Calculated properties

Crystal & Case & Method & Remark & Result \\
\hline
bare RuAl(110) & surface Ru atom (bonded to 6 Al and 4 Ru, and to Cl of the adsorbate; 0.1 Å above the adsorbate-free surface's top heavy atom; one of 4 alike) beside reacted Cl2 (split into 2 × Cl (on Al and Ru)), coverage 1.00 per nm² & RPBE ΔSCF on r2SCAN+rVV10 geometries & its lab check passed, but had no case like this; its calibration, in a metal, may not carry over; other products may be lower & Ru 3d5/2 binding energy (referenced to the Fermi level, calibrated to one measured line) 278.69 eV \\
Ru(0001), with a quarter layer of O in hcp hollows (2×2) & surface Ru atom (bonded to O and 9 Ru, and to S of the adsorbate; 1.1 Å below the adsorbate-free surface's top heavy atom) beside intact adsorbed COS, coverage 0.99 per nm² & RPBE ΔSCF on r2SCAN+rVV10 geometries & its lab check passed, but had no case like this; partly dissociated, with a bond stretched by over 18%; at best metastable, as a reacted form is lower & Ru 3d5/2 binding energy (referenced to the Fermi level, calibrated to one measured line) 280.15 eV; XPS chemical shift of Ru 3d5/2 from the substrate component 0.16 eV \\